First-principles data

When Rh₂Si on a Si(110) substrate is calculated with r2SCAN meta-GGA, the specific interface energy γ_i is 0.129 J m-2.